Computed values

[r2SCAN] orthorhombic W₂GeSi₃ in Cmmm, pressurized to 7.5 GPa: density of states within about 0.4 eV of the Fermi level = 0.112 states/eV per atom
[r2SCAN] MgTi2O4 in Fd-3m, +2% biaxial strain in the (001) plane: density of states within about 0.4 eV of the Fermi level = 0.442 states/eV per atom, spin polarisation near the Fermi level = 80.07 %, largest spin moment on one atom = 0.824 μB, energy relative to the unstrained cell = 5.560 meV/atom, mean in-plane stress, positive in tension = 4.239 GPa
[PW91] orthorhombic tantalum tungsten molybdenum selenide TaWMo₂Se₈ in Pmm2, shear strain of +1.12% between the [100] and [001] directions (remark: doubtful): density of states within about 0.4 eV of the Fermi level = 0.274 states/eV per atom
[PBEsol] orthorhombic hafnium zirconium titanium silicide HfZrTi₂Si₈ in Amm2, (001)-plane biaxial strain: +1%: density of states within about 0.4 eV of the Fermi level = 0.281 states/eV per atom, energy relative to the unstrained cell = 3.041 meV/atom, mean in-plane stress, positive in tension = 3.190 GPa
[LDA] monoclinic niobium tungsten nickel silicide Nb₃WNi₄Si₄ in Pm, (001)-plane biaxial strain: -0.8%: density of states within about 0.4 eV of the Fermi level = 0.568 states/eV per atom, energy relative to the unstrained cell = 2.068 meV/atom, mean in-plane stress, positive in tension = -3.245 GPa
[PBE] rhombohedral calcium chromium sulfide CaCr₄S₈ in R3̄m, non-spin-polarized (remark: doubtful): density of states within about 0.4 eV of the Fermi level = 0.934 states/eV per atom
[PBE+D3(BJ)] V2TaMoS8 in P-6m2, +2.25% biaxial strain in the (0001) plane, other dimensions held: density of states within about 0.4 eV of the Fermi level = 0.404 states/eV per atom, spin polarisation near the Fermi level = -21.84 %, largest spin moment on one atom = 0.821 μB, energy relative to the unstrained cell = 12.75 meV/atom, mean in-plane stress, positive in tension = 5.221 GPa
[PBE] hexagonal Laves phase ScRu₂: density of states within about 0.4 eV of the Fermi level = 1.035 states/eV per atom
[PBEsol] V3Al2N in P4132, +2% biaxial strain in the (001) plane: density of states within about 0.4 eV of the Fermi level = 0.628 states/eV per atom, energy relative to the unstrained cell = 11.22 meV/atom, mean in-plane stress, positive in tension = 7.513 GPa
[r2SCAN] TaNbO4 in P21/c, +3.6% biaxial strain in the (100) plane: density of states within about 0.4 eV of the Fermi level = 0.376 states/eV per atom, mean in-plane stress, positive in tension = 14.64 GPa
[optB88-vdW] Ag2ZnIn2S5 in P3m1: density of states within about 0.4 eV of the Fermi level = 0.339 states/eV per atom
[PBEsol] orthorhombic hafnium nickel silicide Hf₂Ni₃Si₄ in Cmce, (001)-plane biaxial strain: +3%: density of states within about 0.4 eV of the Fermi level = 0.419 states/eV per atom, energy relative to the unstrained cell = 23.88 meV/atom, mean in-plane stress, positive in tension = 9.181 GPa
[PBEsol] rhombohedral Ta-Co compound TaCo₃ in R3̄m, (0001)-plane biaxial strain: +2.4%: density of states within about 0.4 eV of the Fermi level = 1.143 states/eV per atom, energy relative to the unstrained cell = 21.05 meV/atom, mean in-plane stress, positive in tension = 11.63 GPa
[PBEsol] trigonal tungsten telluride W₅Te₈ in P3̄m1: density of states within about 0.4 eV of the Fermi level = 0.728 states/eV per atom
[optB86b-vdW] orthorhombic tin molybdenum selenide SnMoSe₄ in Pmma, pressurized to 2 GPa (remark: doubtful): density of states within about 0.4 eV of the Fermi level = 0.411 states/eV per atom
[PBE] hexagonal titanium cobalt germanide TiCo₆Ge₆ in P6/mmm: density of states within about 0.4 eV of the Fermi level = 0.776 states/eV per atom
[rev-vdW-DF2] monoclinic ruthenium tantalum oxide RuTa₃O₈ in Cm, pressurized to 6 GPa: density of states within about 0.4 eV of the Fermi level = 0.139 states/eV per atom
[PBE] monoclinic Fe-Co-Ni compound Fe₇Co₆Ni in P2/m, (001)-plane biaxial strain: +1%: density of states within about 0.4 eV of the Fermi level = 0.806 states/eV per atom, spin polarisation near the Fermi level = -62.59 %, largest spin moment on one atom = 2.829 μB, energy relative to the unstrained cell = 1.982 meV/atom, mean in-plane stress, positive in tension = 2.748 GPa
[PBE] rhombohedral Ba-Pb compound BaPb₃ in R3̄m, shear strain of +2.25% between the [0001] and [112̄0] directions: density of states within about 0.4 eV of the Fermi level = 0.538 states/eV per atom, energy relative to the unstrained cell = 0.926 meV/atom, shear stress = 0.379 GPa
[r2SCAN] monoclinic Sc₂InAl₃Cu₃O₁₂ in Cm: density of states within about 0.4 eV of the Fermi level = 0.188 states/eV per atom, spin polarisation near the Fermi level = -92.86 %, largest spin moment on one atom = 0.664 μB
[PBE] trigonal Au-Cu-Sn compound Au₂CuSn₃ in P3̄m1, uniaxially strained by +1.5% along [0001]: density of states within about 0.4 eV of the Fermi level = 0.346 states/eV per atom
[PBEsol] hexagonal Y₁₀Ge₃Si₃ in P6̄2m, ε = -2.25% along [0001], all other strain components zero (remark: doubtful: the average over energy may be far from the value at the Fermi level itself, and can even change the other way): density of states within about 0.4 eV of the Fermi level = 0.674 states/eV per atom
[LDA+SOC] B4N3As in Amm2, on the lattice of B4N3P: density of states within about 0.4 eV of the Fermi level = 0.065 states/eV per atom
[PBEsol] orthorhombic Ru-Rh-Co-Al compound RuRhCo₂Al₄ in Pmm2, uniaxially strained by -0.8% along [010]: density of states within about 0.4 eV of the Fermi level = 0.393 states/eV per atom, energy relative to the unstrained cell = 0.839 meV/atom, uniaxial stress, positive in tension = -2.564 GPa